Calculated properties

face-centered cubic random alloy of composition Cu0.917Si0.083; r2SCAN meta-GGA; a-axis length: 3.583 angstrom; average bond length between copper atoms: 2.536 angstrom; ⟨d(Cu-Si)⟩: 2.516 angstrom; average bond length between silicon atoms: 2.700 angstrom